First-principles data

BaVWO6 (C2, No. 5) by r2SCAN+U => magnetic moment 0.11 μB/atom
Tl2CuBr4 (P4/mmm) by r2SCAN+U+rVV10 => magnetic moment 0.00 μB/atom